Mn on the Si site at the Σ9 (221)[11̄0] symmetric tilt GB in CaF₂-type CoSi₂ (areal solute density 0.79 atoms/nm²) was studied in r2SCAN + Landauer transport (remark: this method missed its lab check on pure metals' clean boundaries; what a magnetic solute adds depends strongly on the functional; the functionals differ on the solute's moment; may not be converged), where its spin-up resistance-area product equals 5.62 fΩ m² and its spin-down RA product equals 5.59 fΩ m².

Within HSE06//r2SCAN+rVV10, the clean GaAs(110) surface after uptake of 17.7 Cl atoms/nm² (1.35 nm² surface cell) (remark: a rebuilt layer, which a real surface needn't reach; r2SCAN+rVV10 missed its lab check on level shifts) is found to have a vacuum-referenced VBM of the slab's upper half of -7.37 eV and a lowest unoccupied state in the upper half of the slab, referenced to the vacuum level of -5.62 eV.

Within PBEsol ΔSCF on r2SCAN+rVV10 geometries, a surface Ir atom (bonded to 9 Ir, and to C and Co of the adsorbate; 0.2 Å above the adsorbate-free surface's top heavy atom) beside reacted Co(CO)3(NO) (split into C2CoNO3 (on Ir) and CO (on Ir)) on bare Ir(111) surface (areal coverage of 0.98 per square nanometer) (remark: its lab check passed, but had no case like this; other products may be lower) is found to have a binding energy of the Ir 4f7/2 photoemission line (zero at the Fermi level, calibrated using one measured line) of 60.70 eV and a ΔE_B(Ir 4f7/2) relative to the substrate line of -0.11 eV.

The etch step CF3I(g) → CF2 (near the surface, with no covalent bond to it) + F (on 1 Si) + I (on 1 C and 1 Si) (CF3I breaking its C-I bond) on bare 4H-SiC(112̄0) (1.07 nm² surface cell) was studied in HSE06-D3(BJ)//r2SCAN+rVV10 (remark: not checked against measurements), where its activation energy from the adsorbed state equals 0.46 eV, its apparent activation barrier relative to the separated reactants equals -0.70 eV and its energy barrier for the back reaction equals 0.95 eV.

one Xe atom on free-standing graphene with a V_6 pore formed by removing one hexagonal ring was studied in RPBE-D3(0) on r2SCAN+rVV10 geometries (remark: r2SCAN+rVV10 missed its lab check on the few such cases measured), where its adsorption energy E_ads in the physisorbed state (negative when bound) equals -0.153 eV.

Within r2SCAN, an O atom (bonded to 1 Ga and 3 Zn; 3.50 Å from the defect) at interstitial H (charge -1; as a hydroxyl; nearest metals Zn at 2.3 Å, Zn at 2.5 Å, Zn at 2.6 Å, Zn at 2.6 Å and Ga at 2.8 Å) in amorphous Ga-Zn-O with Ga:Zn = 1:1 (remark: not checked against measurements; a learned potential made the glass; metals trap two of the electrons; without the cell's charged background, about 0.2 eV higher per unit of positive charge; with the core hole its sign may differ) is found to have an O 1s binding energy shift in the initial-state approximation, relative to the O mean in the pristine film of -0.02 eV and a defect-induced initial-state shift in the O 1s binding energy of the same atom of -0.17 eV.

Within r2SCAN ΔSCF on HSE06+D3(BJ) geometries, an S atom (bonded to 3 Mo at 2.37 to 2.38 Å; 2.8 Å from the defect's centre; 1.5 Å into the monolayer MoS2 from the interface) at an S vacancy with added 2 F (charge -1; spin moment 1 μB; 0.7 Å into the monolayer MoS2 from the interface) in a stack of single-layer MoS₂ with an amorphous SiO₂ overlayer (remark: atoms' shifts narrowly missed their lab check; one small model of the interface; the mean of any spin-split line; includes a wider rearrangement of the stack; atoms move off their sites) is found to have a S 2p BE shift vs. the same atom without the defect of -0.33 eV.

a free-standing (010) film of 6 cation layers cut from polar orthorhombic (Pca21) Hf0.5Zr0.5O2 (polar axis c, Hf and Zr in alternate planes, with 2 × (O replaced by NH) on each face per 27 Å² cell) was studied in PBEsol on r2SCAN+rVV10 geometries (remark: not checked against measurements; sensitive to the arrangement of H), where its magnitude of the vacuum-level step across the film equals 0.02 eV.

Within r2SCAN+rVV10 with HSE06 band edges, the Feᵢ defect in ordered AlSb₀.₇₅As₀.₂₅ (space group P4̄3m) (chemically ordered alloy, growth conditions giving the lowest formation energy, Δμ(Fe) = -0.1 eV with respect to elemental Fe) (remark: a lower state may be missing; the defect may not keep this charge in a larger cell; not checked against measurements) is found to have an E_f(q = -1, E_F = E_VBM) of 4.01 eV.

The Hᵢ–Ge_Y pair in C-type Y₂O₃ (charge -1, spin 1/2, on the Y site with 6 O at a mean 2.28 Å, about C1 symmetry, nucleus: O with 3 Y at 2.17 to 2.24 Å, 3.18 Å from the atom with the most spin) was studied in PBEsol on HSE06 geometries (remark: this charge is never the stable one), where its isotropic ¹⁷O hyperfine constant A_iso equals -8.48 MHz, its anisotropic part b of the ¹⁷O hyperfine interaction (A∥ = a_iso + 2b) equals -2.80 MHz, its ¹⁷O quadrupole coupling constant equals 0.79 MHz and its local spin population from Voronoi analysis equals 0.022 electrons.

An O atom (bonded to 3 In and 1 Ga; 2.83 Å from the defect) at an O vacancy holding one H (charge -1; as H on metal; the missing O was bonded to 2 In, 1 Ga and 1 Zn; nearest metals In at 2.0 Å, In at 2.2 Å, Zn at 2.5 Å, Ga at 3.0 Å and Zn at 3.1 Å) in amorphous mixed oxide of indium, gallium and zinc in the atomic proportions 2:1:3 was studied in r2SCAN (remark: such values missed their lab check; a learned potential made the glass; metals trap two of the electrons, and in HSE06 such forms are almost never as stable as charge +1; the sign means little, as η is near 1), where its C_Q(¹⁷O) equals 3.12 MHz and its quadrupolar asymmetry parameter η_Q equals 0.93.

Within rev-vdW-DF2, an ordered monolayer of the carboxylic acid C12H25NO2 (R-COOH → RCOO* + ½ H2, R = 11-aminoundecyl) on clean gold (111) surface (remark: this kind of calculation missed its lab check; without the herringbone reconstruction) is found to have a coverage Γ of lowest E per molecule (tested at 3.92, 4.58 and 5.49) of 5.49 molecules/nm².